Calculations on a 2D sheet of VSnS4 (P2/m, no. 10) (1 layer thick) with PBE+D3(BJ) yield a mean nearest-neighbour (NN) spacing of 2.419 Å, a distance between the outermost atomic planes of 2.897 Å, an a-axis length of 3.433 Å and a unit cell dimension b of 6.222 Å.

With PBE, we obtain for the (010) W2Ag surface (Fmmm, no. 69) (11.1 Å thick) a mean nearest-neighbour (NN) spacing of 2.695 Å, an extent of the slab's atomic coordinates along the surface normal of 9.356 Å and a shortest interatomic distance of 2.562 Å.

Calculations on a 2D sheet of O1-CoO2 (P-3m1, no. 164) (number of layers: 2) with PBE+D3(BJ) yield a mean nearest-neighbour (NN) spacing of 1.877 Å, a distance between the outermost atomic planes of 6.334 Å and an avg. interlayer spacing of 4.448 Å.

With PBE, we obtain for the (0001) D019 WCo3 surface (6.1 Å thick) a mean nearest-neighbour (NN) spacing of 2.481 Å, an extent of the slab's atomic coordinates along the surface normal of 4.044 Å and a shortest interatomic distance of 2.463 Å.

With PBEsol, we obtain for the (11-20) ordered Ta0.5Nb0.5N surface (P-6m2, no. 187) (8.9 Å thick) a mean nearest-neighbour (NN) spacing of 2.103 Å, an extent of the slab's atomic coordinates along the surface normal of 7.344 Å and a shortest interatomic distance of 2.004 Å.

Calculations on the (11-20) CoCuAl3 surface (P3m1, no. 156) (6.1 Å thick) with PBEsol yield a mean nearest-neighbour (NN) spacing of 2.402 Å, an extent of the slab's atomic coordinates along the surface normal of 4.220 Å and a shortest interatomic distance of 2.317 Å.

Calculations on the (11-20) AgCu surface (P3m1, no. 156) (4.1 Å thick) with PBEsol yield a mean nearest-neighbour (NN) spacing of 2.518 Å, an extent of the slab's atomic coordinates along the surface normal of 2.828 Å and a shortest interatomic distance of 2.322 Å.

With PBEsol, we obtain for the (010) TaVO5 surface (P21/m, no. 11) (7.4 Å thick) a mean nearest-neighbour (NN) spacing of 1.769 Å, an extent of the slab's atomic coordinates along the surface normal of 6.274 Å and a shortest interatomic distance of 1.601 Å.